Computed values

Ho₂S₂Te (space group P3̄m1, trigonal), neutral sulfur vacancy / r²SCAN (remark: 4f moments left out) / change in total supercell magnetisation on introducing a vacancy: 0.00 μB
F₆MnZn (space group Fm3̄m, cubic) / HSE / enthalpy of formation: -2.46 eV/atom
AgAlCd₂Te₄ (space group I4̄2m, tetragonal) / r²SCAN / r2SCAN high-frequency relative permittivity: 7.53
Sc2FeIr5B2 (space group P4/mbm), (111) surface / r²SCAN / surface energy σ: 2.59 J m⁻²
Al₂₁Pd₈ (space group I4₁/a, tetragonal) / r²SCAN / enthalpy of formation: -0.56 eV/atom
Re2C (space group P63/mmc) / r²SCAN / net magnetic moment μ: 0.00 μ_B/atom
AuInMg (space group P6̄2m, hexagonal) / r²SCAN+rVV10 / enthalpy of formation: -0.40 eV/atom
Ca₂Ga₅Ni₃ (space group Ibam, orthorhombic) / r²SCAN / enthalpy of formation: -0.49 eV/atom
AgBa₂Zn₃ (space group Cm, monoclinic) / r²SCAN / ρ_calc: 6.08 g cm⁻³ / E_compound − E_competing phases: 41 meV per atom / E_coh: 2.10 eV/atom / electronic DOS g(EF): 0.76 per eV per atom
DyPdTl (space group P-62m) / r²SCAN / ρ_calc: 11.95 g cm⁻³ / E_compound − E_competing phases: -17 meV per atom / electronic DOS g(EF): 0.76 per eV per atom
chalcopyrite lithium thioindate / evGW0 / calculated bandgap energy: 4.05 eV; vs measured: LiInS2 (orthorhombic, Pna21): band gap 3.57 eV (direct)
Ge₄ScTh (space group Amm2, orthorhombic), (102) surface / RPBE (remark: on the second side of (102), next to Ge, Sc and Th) / dissociative chemisorption energy of N₂ with fragments on neighbouring sites at the RPBE level: -0.92 eV
L10 MnGa (space group P4/mmm) / r²SCAN / maximum local moment m_max: 3.44 μB / saturation magnetization: 0.00 T / Fermi-level spin polarization magnitude: 0.00 % / ferromagnetic stabilization energy relative to the lowest competing magnetic order: -73 meV per magnetic atom; vs measured: MnGa (L1_0, P4/mmm): saturation magnetisation 0.78 T
Ag₂CdGeSe₂Te₂ (space group C2, monoclinic) / HSE / calculated lowest direct bandgap: 0.97 eV
Pr7TiNi8Bi8 (space group F-43m) / HSE (remark: 4f moments left out) / net magnetic moment μ: 0.00 μ_B/atom
BiSbTe₃ (space group R3m, rhombohedral) / vdW-DF-cx / atomic volume: 32.9 A^3/atom